MoReSe4 (P-6m2), 3 GPa by DFT (LDA) -> DOS within ~0.2 eV of EF 0.533 states/eV per atom
Ni2AgGe (Fm-3m), keeping the Ni2ZnGe lattice by RPBE -> DOS within ~0.2 eV of EF 0.568 states/eV per atom, mean carrier speed at the Fermi energy 5.789 10⁵ m/s, largest on-site spin moment 0.000 Bohr magnetons
AgInBi2 (Immm), biaxial ε∥ = -2%, (001) plane by DFT-PBE -> DOS within ~0.2 eV of EF 0.473 states/eV per atom, mean carrier speed at the Fermi energy 9.112 10⁵ m/s, mean in-plane stress (negative in compression) -1.216 GPa
TaSi3C3Sn (Pmm2) by LAK -> DOS within ~0.2 eV of EF 0.297 states/eV per atom